Calculated properties

Calculations on an added Ir atom in a-W2N (relaxed from the largest voids, mean over sites) with r²SCAN (remark: a learned potential made the glass) yield a Bader effective charge of Ir at the easiest hop's saddle, positive for electron loss of -0.62 e, a Bader volume of Ir at the saddle point of the lowest-barrier hop of 19.8 Å3, a magnetic moment of Ir at the saddle point of the lowest-barrier hop of 0.0 μ_B and a distance from Ir to its nearest atom at the easiest hop's saddle of 2.11 angstrom.
Calculations on a surface Ir atom (bonded to 9 Ir, and to N of the adsorbate; 1.1 Å below the adsorbate-free surface's top heavy atom) beside intact adsorbed N2 on (2×2) phase of fcc-site O on Ir(111) at 1/4 ML coverage (coverage 0.98 per nm²) with r2SCAN on r2SCAN+rVV10 geometries yield an Ir Bader charge (ground state) of 0.16 e and a Bader charge on core-ionised Ir, counting the hole's positive charge of 0.00 e.
Calculations on an added Ir atom in a-Cu50Zr50 (relaxed from the largest voids, mean over sites) with r²SCAN (remark: a learned potential made the glass) yield a Bader effective charge of Ir at the easiest hop's saddle, positive for electron loss of -1.89 e, a Bader volume of Ir at the saddle point of the lowest-barrier hop of 24.5 Å3, a magnetic moment of Ir at the saddle point of the lowest-barrier hop of 0.0 μ_B and a distance from Ir to its nearest atom at the easiest hop's saddle of 2.55 angstrom.
Calculations on Ir_Ru at the (0001) I1 stacking fault in Ru in No. 194 with r²SCAN yield a QTAIM charge of Ir in the site adjacent to the fault plane of -0.44 e, a nearest-neighbour distance of Ir at the site closest to the fault plane of 2.681 angstrom, a net atomic charge of Ir from Bader analysis, far from the fault of -0.43 e, a nearest-neighbor distance of Ir far from the fault of 2.648 angstrom and a relaxation volume Ω_rel in the bulk-like region distant from the fault of 0.7 Å3.
With r²SCAN, we obtain for an added Ir atom in a-Al2O3 (charge 0, mean over cells) (remark: a learned potential made the glass) an Ir Bader charge, transition-state configuration of migration of -0.42 e, a total magnetic moment at the transition state of migration of 1 μ_B, a closest-atom distance from Ir in the transition-state configuration for migration of 1.97 angstrom and an E_strain of the glass (transition state of migration) of 3.68 eV.
With r²SCAN, we obtain for Ir on Ni's site in amorphous Ni50Ta50 (mean over sites) (remark: a learned potential made the glass) a Bader charge of Ir of -1.60 e, an atomic volume of Ir from Bader analysis of 19.5 Å3, a magnetic moment of the iridium atom, m(Ir) of 0.0 μ_B and a minimum interatomic distance to Ir of 2.48 angstrom.
With r2SCAN+rVV10, we obtain for Ir adatom on a free-standing 1H-WSe2 monolayer with a nearest-neighbour Se divacancy in the top layer (where it lands from above) a Bader charge of Ir of -0.63 e, a m_Hirshfeld(Ir) of 0.47 μ_B, a spin moment of the whole cell (N↑ − N↓) of 1 μ_B, a shortest Ir–W interatomic distance of 2.38 angstrom and a shortest Ir–Se interatomic distance of 2.58 angstrom.
With r2SCAN+rVV10, we obtain for a lone Ir adatom on suspended monolayer graphene with a Stone-Wales defect (where it lands) (remark: the atom heals the defect) a Bader charge of Ir of 0.58 e, a m_Hirshfeld(Ir) of 0.31 μ_B, a spin moment of the whole cell (N↑ − N↓) of 1 μ_B and a shortest Ir–C interatomic distance of 1.91 angstrom.